Computed values

cubic NbN; revPBE; density of states within about 0.2 eV of the Fermi level: 0.481 states/eV per atom
FeCo<sub>2</sub>Ni [R-3m]; r2SCAN+rVV10; density of states within about 0.2 eV of the Fermi level: 1.035 states/eV per atom; mean Fermi velocity: 2.814 10⁵ m/s; spin polarisation near the Fermi level: -75.05 %; largest spin moment on one atom: 2.789 μB
IrPtCoAl<sub>3</sub> [P4mm]; PBE (remark: doubtful: the average over energy may be far from the value at the Fermi level itself, and can even change the other way); density of states within about 0.2 eV of the Fermi level: 0.390 states/eV per atom
β-Zr [Im-3m], at 1.5 GPa; PBEsol; density of states within about 0.2 eV of the Fermi level: 1.780 states/eV per atom; mean Fermi velocity: 4.057 10⁵ m/s
Pd<sub>4</sub>SiGe [P-6m2]; rVV10; density of states within about 0.2 eV of the Fermi level: 0.486 states/eV per atom
NbP [Fm-3m]; PBEsol; density of states within about 0.2 eV of the Fermi level: 0.709 states/eV per atom
trigonal HfTaS₃Se [P3m1, #156], -2.25% uniaxial strain along [1-100], other dimensions held; PBE+D3(BJ); density of states within about 0.2 eV of the Fermi level: 0.351 states/eV per atom; energy relative to the unstrained cell: 4.873 meV/atom; uniaxial stress, positive in tension: -3.505 GPa
TiBiFe₂O₆ [No. 146]; PBE; density of states within about 0.2 eV of the Fermi level: 0.710 states/eV per atom; largest spin moment on one atom: 3.772 μB
TaW [Cmmm]; r2SCAN; density of states within about 0.2 eV of the Fermi level: 0.723 states/eV per atom; mean Fermi velocity: 6.502 10⁵ m/s; shear modulus (Hill average): 70.49 GPa; Young's modulus (Hill average): 193.6 GPa; Poisson's ratio (Hill average): 0.373; longitudinal speed of sound in a polycrystal: 4.399 km/s
LiIn [Pm-3m]; PBE; density of states within about 0.2 eV of the Fermi level: 0.290 states/eV per atom; mean Fermi velocity: 12.43 10⁵ m/s
Pt<sub>2</sub>STe, freestanding sheet, -0.5% uniaxial strain along a shortest lattice vector; WC; density of states within about 0.2 eV of the Fermi level: 0.556 states/eV per atom
NiS [Fm-3m]; r2SCAN; density of states within about 0.2 eV of the Fermi level: 0.625 states/eV per atom; mean Fermi velocity: 7.131 10⁵ m/s; energy relative to the P-3m1 structure: 35.52 meV/atom
Cr2HF [P-4m2], at 1.5 GPa; r2SCAN (remark: not the ground state); density of states within about 0.2 eV of the Fermi level: 0.835 states/eV per atom; mean Fermi velocity: 1.896 10⁵ m/s; spin polarisation near the Fermi level: 64.62 %; largest spin moment on one atom: 2.967 μB
NbSi3C2Ge2 [P3m1]; LDA; density of states within about 0.2 eV of the Fermi level: 0.373 states/eV per atom
Zr<sub>4</sub>InAlC<sub>2</sub> [P-6m2]; r2SCAN; density of states within about 0.2 eV of the Fermi level: 0.282 states/eV per atom
RhCo<sub>3</sub> [P-6m2]; PBEsol; density of states within about 0.2 eV of the Fermi level: 1.045 states/eV per atom; mean Fermi velocity: 3.137 10⁵ m/s; spin polarisation near the Fermi level: -39.92 %; largest spin moment on one atom: 1.828 μB
CdAl<sub>2</sub>Bi<sub>2</sub> [Cmmm]; r2SCAN+D3(BJ)-ATM; density of states within about 0.2 eV of the Fermi level: 0.471 states/eV per atom
TaS<sub>2</sub>, freestanding sheet; WC; density of states within about 0.2 eV of the Fermi level: 0.518 states/eV per atom
Cr<sub>2</sub>In [I4/mmm], +1.8% shear strain between [100] and [001]; LDA; density of states within about 0.2 eV of the Fermi level: 0.929 states/eV per atom; mean Fermi velocity: 2.806 10⁵ m/s; energy relative to the unstrained cell: 1.342 meV/atom; shear stress: 1.723 GPa
AgCuS2 [P21/c], +1.2% biaxial strain in the (001) plane; PBE; density of states within about 0.2 eV of the Fermi level: 0.396 states/eV per atom; energy relative to the unstrained cell: 1.189 meV/atom; mean in-plane stress, positive in tension: 0.852 GPa
LaNiBN [P4/nmm], +2.4% biaxial strain in the (110) plane, other dimensions held; PBEsol; density of states within about 0.2 eV of the Fermi level: 0.457 states/eV per atom; energy relative to the unstrained cell: 16.14 meV/atom; mean in-plane stress, positive in tension: 8.077 GPa
MgNiH<sub>2</sub> [P4/mmm], +3% biaxial strain in the (001) plane, other dimensions held; PBE; density of states within about 0.2 eV of the Fermi level: 0.186 states/eV per atom; mean Fermi velocity: 7.445 10⁵ m/s; mean in-plane stress, positive in tension: 7.484 GPa
La2Au2SnAs [P-6m2]; PBE; density of states within about 0.2 eV of the Fermi level: 0.787 states/eV per atom
HfTaNb2N4 [P3m1], on the lattice of TiTaNb2N4; rev-vdW-DF2; density of states within about 0.2 eV of the Fermi level: 0.243 states/eV per atom
Li<sub>2</sub>CuBi [Fm-3m], at 4 GPa; r2SCAN+D3(BJ); density of states within about 0.2 eV of the Fermi level: 0.292 states/eV per atom; mean Fermi velocity: 7.642 10⁵ m/s
MgAgZnGe [F-43m]; PBEsol; density of states within about 0.2 eV of the Fermi level: 0.457 states/eV per atom; mean Fermi velocity: 9.784 10⁵ m/s
SrMn<sub>2</sub>As<sub>2</sub> [P-3m1], -1.6% biaxial strain in the (0001) plane; PBE (remark: doubtful); density of states within about 0.2 eV of the Fermi level: 0.310 states/eV per atom
Nb<sub>2</sub>Cr<sub>2</sub>CN [P4mm], -3% uniaxial strain along [100]; PBEsol; density of states within about 0.2 eV of the Fermi level: 0.397 states/eV per atom; energy relative to the unstrained cell: 14.26 meV/atom; uniaxial stress, positive in tension: -14.02 GPa
Ni<sub>6</sub>GaSn [P-6m2], +1.2% biaxial strain in the (0001) plane; LDA (remark: doubtful); density of states within about 0.2 eV of the Fermi level: 0.709 states/eV per atom
MnRhNiGe [F-43m]; revTPSS; density of states within about 0.2 eV of the Fermi level: 0.772 states/eV per atom; mean Fermi velocity: 3.661 10⁵ m/s; spin polarisation near the Fermi level: -34.67 %; largest spin moment on one atom: 3.498 μB
TiRu<sub>2</sub>Al [P4/mmm]; PBE; density of states within about 0.2 eV of the Fermi level: 0.618 states/eV per atom; mean Fermi velocity: 3.892 10⁵ m/s
Pb2SnHgTe4 [P4/mmm], +4.5% biaxial strain in the (110) plane; PBE; density of states within about 0.2 eV of the Fermi level: 0.337 states/eV per atom